Calculated properties

According to DFT (PBEsol), Zn replacing Co in Y5Co2Pt (space group Fmmm, No. 69) (1 in 8) has a substitution energy E_sub of 0.22 eV.
According to HSE06 hybrid DFT, Ca2Rh3Zn (space group R-3m, No. 166) has an electronic density of states near the Fermi level (within about 0.4 eV) of 0.428 states/eV per atom.
According to vdW-DF-cx, Pd replacing Ir in CaNb2Ir2 (space group I4/mmm, No. 139) (1 in 10) has an electronic density of states near the Fermi level (within about 0.4 eV) of 0.579 states/eV per atom.
At the r2SCAN meta-GGA level, Pb2SeTe (space group C2/m) (remark: doubtful: the cells may differ in a second way, such as a distortion that only some of them made, so their differences needn't come from the stated change) shows an a-axis lattice constant of 7.778 Å, a cell parameter along the b axis of 13.53 Å and a lattice parameter c of 7.813 Å.
At the HSE06 hybrid DFT level, Hg substituting for Ga in In3GaTe4 (space group Cmmm) (1 in 4) shows an electronic density of states near the Fermi level (within about 0.4 eV) of 0.354 states/eV per atom.
According to HSE06 hybrid DFT, ZnSiP2 (space group Fdd2) has an average volume per atom of 19.0 A^3/atom.
At the DFT (PBEsol) level, Ru replacing Rh in BiRhF6 (space group R-3, No. 148) (1 in 4) shows a substitution energy E_sub of 0.15 eV.
According to HSE06+D3, a free-standing 2D crystal of BiScTe3 (space group R3m, No. 160) (1 layer) has a calculated minimum direct band gap of 0.948 eV.
At the HSE06 hybrid DFT level, a free-standing 2D crystal of MnNb2S6 (space group C2/m, No. 12) (2 layers) (remark: not the ground state) shows a calculated bandgap energy of 0.00 eV.
According to HSE06 hybrid DFT, a neutral Sc vacancy in Y2Sc2In3N7 (space group C2/m) (42-atom cell) (remark: doubtful: the moment doesn't fit the electron count, so bands are partly filled on this k-mesh) has a calculated largest Eg near the Fermi energy of 1.624 eV, a calculated E_LUMO − E_HOMO of 0.000 eV, a total magnetic moment per cell of 2.5 Bohr magnetons and a largest single-site spin moment (m_max) of 0.450 Bohr magnetons.
At the r2SCAN meta-GGA level, KNaPdS2 (space group Cmc2_1, No. 36) shows a calculated minimum direct band gap of 1.805 eV.
At the BEEF-vdW level, Ni substituting for Pt (next to 8 Al and 2 Cu) in RhPt2CuAl8 (space group P422) (1 in 4) shows an electronic density of states near the Fermi level (within about 0.4 eV) of 0.430 states/eV per atom.
At the r2SCAN meta-GGA level, Ba replacing Zr in dizirconium silicide (space group I4/mcm, No. 140) (1 in 16) shows an a-axis lattice constant of 6.701 Å, a lattice parameter c of 5.346 Å, an average distance from the dopant site to its 15 nearest neighbors of 3.335 Å and a volumetric strain based on volume per atom of 3.126 %.
At the r2SCAN meta-GGA level, Co replacing Fe in Fe2PtNiN (space group P4/mmm, No. 123) (1 in 12) shows an a-axis lattice constant of 3.848 Å, a lattice parameter c of 3.792 Å, an average distance from the dopant site to its 2 nearest neighbors of 1.895 Å and a volumetric strain based on volume per atom of -0.255 %.
According to DFT (PBEsol), neutral interstitial Pd in Y3RhPd2InSn2 (space group Cm, No. 8) (27-atom cell, from the pure elements) has an energy of formation of 1.50 eV.
According to DFT-LDA, a sheet of In5GaTeSe5 (space group Cm) (1 layer) (remark: doubtful) has an EA of 4.59 eV.
At the SG4 level, FrLiZnPo2 (space group I-4m2, No. 119) shows an electron effective mass m* of 0.06 m0.
According to r2SCAN meta-GGA, the MoPAs (110) surface (space group C2/m, No. 12) (5.9 Å film) has an average nearest-neighbor distance of 2.408 Å, a slab thickness d between the centres of the outermost atoms of 5.190 Å and a minimum nearest-neighbour distance of 2.290 Å.
According to r²SCAN+D3(BJ), S replacing O (next to 2 Cd and 2 Sn) in MgCd2Sn3O6 (space group P1, No. 1) (1 in 12) has a calculated largest Eg near the Fermi energy of 1.982 eV and a calculated E_LUMO − E_HOMO of 1.982 eV.
At the HSE06 hybrid DFT level, the (010) surface of CsTl4I5 (space group Immm) (10.6 Å film) shows a VBM depth below vacuum of 5.65 eV.
At the r2SCAN meta-GGA level, neutral interstitial F in BaSrBiF2 (space group I4mm, No. 107) (25-atom cell) (remark: doubtful: the average over energy may be far from the value at the Fermi level itself, and can even change the other way) shows an electronic density of states near the Fermi level (within about 0.4 eV) of 0.077 states/eV per atom.
According to r²SCAN+D3(BJ), Li4Ba2SrCaBi4 (space group C2/m, No. 12) (remark: doubtful) has an electron effective mass m* of 0.36 m0.
According to HSE06+D3(BJ), Nb2MoWSe8 (space group Pm) (remark: doubtful: it includes the strain energy of another functional's geometry) has a formation energy per atom of -0.80 eV per atom.
According to LDA+U, the Ca2ZnO3 (010) surface (space group Immm, No. 71) (14.0 Å film) has a VBM depth below vacuum of 4.68 eV.
According to HSE06 hybrid DFT, the Ta3Mo (100) surface (space group C2/m, No. 12) (4.6 Å film) (remark: doubtful) has an electronic density of states near the Fermi level (within about 0.2 eV) of 1.169 states/eV per atom.
At the HSE06 hybrid DFT level, a thin (001)-oriented layer of CdSn4Se5 (about 15 Å thick ({100} on the underlying cubic axes), with S for the outermost Se) shows a calculated bandgap energy of 0.00 eV.
According to DFT (PBEsol), the (001) surface of Ti3TaMo8 (space group Immm) (9.5 Å film) has a work function of 4.24 eV.
According to HISS, MgCdS2 (space group Pmc2_1, No. 26) has a calculated minimum direct band gap of 3.752 eV.
According to r2SCAN meta-GGA, Ti6CrMnIr4 (space group Amm2, No. 38) has a formation energy per atom of -0.77 eV per atom.
According to HSE06 hybrid DFT, the (10-10) surface of Sc3PtGa5 (space group P-62m) (22.9 Å film) has a calculated bandgap energy of 0.00 eV.
At the HSE06 hybrid DFT level, Ti8Co3Ni (space group C2/m, No. 12) shows a calculated bandgap energy of 0.00 eV.
According to HISS, the La2AsSb (11-20) surface (space group P6_3/mmc, No. 194) (8.8 Å film) has a calculated minimum direct band gap of 0.753 eV.